Simulation summary

## AuIr$_2$Mg$_3$Y$_3$, (10$\bar{1}$0)-oriented slab, thickness ≈ 13 Å, indices referred to the ordered cell, La substituted for the outermost Y
GGA-PBEsol results
mean NN distance: 2.731 Å
thickness between the outermost atoms: 11.88 Å
substituent–host nearest-neighbor distance in the film: 2.660 Å

## (001) S$_4$SnV surface [P2$_1$/c], film 6.2 angstroms in thickness
GGA-PBEsol results
mean NN distance: 2.196 Å
film thickness measured between the outermost atomic centers: 6.183 Å
shortest interatomic distance: 2.053 Å

## (100) Co$_2$La$_3$N$_3$Si$_2$ surface [I4/mmm], film 3.8 angstroms in thickness
HSE results
work function Φ: 2.31 eV

## rock-salt HfC [Fm-3m]
TM results
near-Fermi-level density of states (DOS, window half-width ≈ 0.4 eV): 0.138 states/eV per atom

## (10$\bar{1}$1) Ag$_3$Te surface [P6$_3$/mmc], film 10.6 angstroms in thickness
optB86b-vdW results
work function Φ: 4.70 eV

## MgNi4As2 [P42/mnm]
OFR2 results
near-Fermi-level density of states (DOS, window half-width ≈ 0.4 eV): 0.621 states/eV per atom

## (11$\bar{2}$0) Cl$_6$CsInMn surface [P312], film 6.5 angstroms in thickness
vdW-DF2 results
remark: doubtful: it includes the strain energy of another functional's geometry
surface formation energy: 0.17 J/m^2

## CeLi$_2$N$_2$ [P$\bar{3}$m1], O substituting for N, 1 in every 12 substituted
HLE17 results
net spin magnetisation per cell: 1 μ_B
maximum site-projected spin moment: 0.505 μ_B

## Br$_2$FY [P6$_3$/mmc], ultrathin sheet, 3 layers thick
rSCAN results
IP: 7.90 eV

## (10$\bar{1}$0) CrMo$_2$N$_4$Ru surface [P$\bar{3}$m1], film 4.9 angstroms in thickness
HSE results
theoretical band gap: 0.00 eV

## Pd$_4$Sb$_4$Zr$_3$ [P1], neutral Sb vacancy (site 3 of 4), 33 atoms/cell
r2SCAN+SOC results
near-Fermi-level density of states (DOS, window half-width ≈ 0.4 eV): 0.383 states/eV per atom

## Ba$_2$Br$_3$I$_3$Pb [P$\bar{6}$2m]
r²SCAN results
C$_{33}$: 38.73 GPa
C$_{44}$: 17.63 GPa
maximum zone-centre vibrational frequency of the computational cell: 126.2 cm^-1
Poisson's ratio ν$_H$ in the Hill approximation: 0.301
longitudinal wave velocity of the polycrystalline aggregate: 2.939 km s⁻¹
polycrystalline transverse sound velocity: 1.569 km s⁻¹

## BeS$_2$Zn, (010)-oriented slab, t$_{film}$ ≈ 12 Å, surface ∥ parent {10-10}_hex, Te replacing the outermost S
GGA-PBEsol results
IP: 4.33 eV

## (11$\bar{2}$0) CuMgS$_2$ surface [P3m1], film 5.7 angstroms in thickness
r²SCAN results
near-Fermi-level density of states (DOS, window half-width ≈ 0.2 eV): 0.830 states/eV per atom

## (110) AgZnZr$_4$ surface [P4/mmm], film 9.2 angstroms in thickness
DFT-LDA results
work function Φ: 4.25 eV

## NaCl-type AmP, neutral Am vacancy, 32 atoms/cell
DFT-LDA results
near-Fermi-level density of states (DOS, window half-width ≈ 0.4 eV): 2.072 states/eV per atom
DOS spin polarization near E$_F$: 90.26 %
net spin magnetisation per cell: 87.16 μ_B
maximum site-projected spin moment: 5.604 μ_B